DD-r²SCANH with spin-orbit coupling run on Mg2GeO4 in Pnma finished: calculated band-gap energy = 7.4 eV; vs lab value: Mg2GeO4 (spinel, Fd-3m): optical gap = 5.1 eV (film, spectroscopic ellipsometry)
evGW0 from r²SCAN run on Ti3GeO8 in C222 finished: minimum vertical QP gap in eigenvalue-only self-consistent GW with fixed W (evGW0) = 4.63 eV